DFT results

With r2SCAN, we obtain for Ba3Gd2MoO9 (C2/c) a dNN(Mo–O) of 1.93 angstrom, a dNN(Gd–O) of 2.19 angstrom and a dNN(Ba–O) of 2.68 angstrom.
Calculations on Sc2PdPtSb2 (Pm) with r2SCAN yield a dNN(Pd–Sb) of 2.73 angstrom, a dNN(Pt–Sb) of 2.74 angstrom, a dNN(Sc–Pd) of 2.74 angstrom and a dNN(Sc–Pt) of 2.74 angstrom.
Calculations on NiZnSb (F4̄3m) with r2SCAN yield a dNN(Ni–Sb) of 2.55 angstrom and a dNN(Ni–Zn) of 2.55 angstrom.
With r2SCAN, we obtain for CaPtO₃ (P6₃22) a dNN(Pt–O) of 2.03 angstrom and a dNN(Ca–O) of 2.39 angstrom.
Calculations on UMn₂ (Fd3̄m) with r2SCAN yield a first-neighbor distance r(Mn–Mn) of 2.59 angstrom and a dNN(U–Mn) of 3.03 angstrom.
With r2SCAN, we obtain for Ca2Mg2Zn15 (R-3m) a first-neighbor distance r(Zn–Zn) of 2.58 angstrom, a dNN(Mg–Zn) of 2.74 angstrom and a dNN(Ca–Zn) of 3.15 angstrom.
With r2SCAN, we obtain for Sc₂Ir₃Ga₅ (Cmc2₁) a dNN(Ir–Ga) of 2.50 angstrom and a dNN(Sc–Ir) of 2.64 angstrom.
With r2SCAN, we obtain for ScHf3Zr2 (P-62m) a dNN(Hf–Zr) of 3.15 angstrom and a dNN(Sc–Hf) of 3.16 angstrom.
With r2SCAN, we obtain for FeCoRh2 (I-4m2) a dNN(Co–Rh) of 2.60 angstrom and a dNN(Fe–Rh) of 2.60 angstrom.
With r2SCAN, we obtain for MoMnNi₁₄ (P4/mmm) a first-neighbor distance r(Ni–Ni) of 2.46 angstrom, a dNN(Mn–Ni) of 2.50 angstrom and a dNN(Mo–Ni) of 2.50 angstrom.
With r2SCAN+rVV10, we obtain for monoclinic GeP (C2/m) a dNN(Ge–P) of 2.34 angstrom.
Calculations on MgZr₅In₄ (P4/mmm) with r2SCAN yield a dNN(Zr–In) of 3.12 angstrom, a first-neighbor distance r(In–In) of 3.14 angstrom, a first-neighbor distance r(Mg–Mg) of 3.14 angstrom and a first-neighbor distance r(Zr–Zr) of 3.14 angstrom.
With r2SCAN, we obtain for CsV₃O₆(SeO₃)₂ (P6₃) a dNN(V–O) of 1.65 angstrom, a dNN(Se–O) of 1.71 angstrom and a dNN(Cs–O) of 3.12 angstrom.
With r2SCAN+rVV10, we obtain for Ba₂GeSbAs (P2₁/m) a dNN(Ge–As) of 2.39 angstrom, a dNN(Ge–Sb) of 2.81 angstrom and a dNN(Ba–As) of 3.13 angstrom.
With r2SCAN+U, we obtain for KFeO₂ (potassium ferrite) (Pbca) a dNN(Fe–O) of 1.86 angstrom and a dNN(K–O) of 2.63 angstrom.
Calculations on VRuPt₃ (C2/m) with r2SCAN yield a dNN(V–Ru) of 2.58 angstrom, a dNN(V–Pt) of 2.60 angstrom, a first-neighbor distance r(Pt–Pt) of 2.66 angstrom and a dNN(Ru–Pt) of 2.67 angstrom.
Calculations on C₈H₇N₅O₂ (P1̄) with r2SCAN+rVV10 yield a dNN(C–H) of 1.08 angstrom, a dNN(O–N) of 1.23 angstrom, a first-neighbor distance r(N–N) of 1.31 angstrom, a dNN(C–N) of 1.34 angstrom and a first-neighbor distance r(C–C) of 1.38 angstrom.
With r2SCAN+rVV10, we obtain for KMgI₂Cl (P2₁/m) a dNN(Mg–Cl) of 2.36 angstrom, a dNN(Mg–I) of 2.92 angstrom and a dNN(K–Cl) of 3.00 angstrom.
With r2SCAN+rVV10, we obtain for AgAuSn₂Se₄ (Fmm2) a dNN(Au–Se) of 2.52 angstrom, a dNN(Ag–Se) of 2.62 angstrom and a dNN(Sn–Se) of 2.65 angstrom.
Calculations on SrPdPuS₃ (P2₁/m) with r2SCAN yield a dNN(Pd–S) of 2.38 angstrom, a dNN(Pu–S) of 2.67 angstrom and a dNN(Sr–S) of 3.04 angstrom.
With r2SCAN, we obtain for RhPt₃Cu (P2₁/m) a dNN(Rh–Pt) of 2.64 angstrom, a dNN(Pt–Cu) of 2.66 angstrom and a first-neighbor distance r(Pt–Pt) of 2.71 angstrom.
With r2SCAN, we obtain for NbCo₂B (P2₁/c) a dNN(Co–B) of 2.08 angstrom and a dNN(Nb–B) of 2.44 angstrom.
With r2SCAN+rVV10, we obtain for Tl3AsBr6 (P21/c) a dNN(As–Br) of 2.65 angstrom and a dNN(Tl–Br) of 3.19 angstrom.
Calculations on Ca₅Mg₁₉Si₁₂ (P6̄2m) with r2SCAN yield a dNN(Mg–Si) of 2.51 angstrom and a dNN(Ca–Si) of 3.29 angstrom.
With r2SCAN+rVV10, we obtain for Cu₂IrCl₈ (P1̄) a dNN(Cu–Cl) of 2.24 angstrom and a dNN(Ir–Cl) of 2.32 angstrom.
Calculations on Cr₂MnFe (Pmmm) with r2SCAN yield a dNN(Cr–Fe) of 2.52 angstrom and a dNN(Cr–Mn) of 2.52 angstrom.
Calculations on Hf₄C₃S (R3̄m) with r2SCAN yield a dNN(Hf–C) of 2.22 angstrom and a dNN(Hf–S) of 2.69 angstrom.
With r2SCAN+rVV10, we obtain for C12H12Cl2CuN4O10 (P-1) a dNN(N–H) of 1.02 angstrom, a dNN(C–H) of 1.08 angstrom, a dNN(C–O) of 1.26 angstrom, a dNN(C–N) of 1.31 angstrom, a dNN(O–Cl) of 1.44 angstrom and a dNN(Cu–O) of 1.93 angstrom.
With r2SCAN+U+rVV10, we obtain for TlMnPuCl₆ (P3̄1c) a dNN(Mn–Cl) of 2.55 angstrom, a dNN(Pu–Cl) of 2.72 angstrom and a dNN(Tl–Cl) of 3.15 angstrom.
Calculations on Nb₄Ge₂CN (P3̄m1) with r2SCAN yield a dNN(Nb–N) of 2.19 angstrom, a dNN(Nb–C) of 2.22 angstrom and a dNN(Nb–Ge) of 2.70 angstrom.
Calculations on C₁₈H₈Cl₂CuI₂N₂O₂ (P2₁/c) with r2SCAN+rVV10 yield a dNN(C–I) of 2.08 angstrom.
Calculations on Sn₂TeSe (R3̄m) with r2SCAN+rVV10 yield a dNN(Sn–Se) of 3.01 angstrom and a dNN(Sn–Te) of 3.15 angstrom.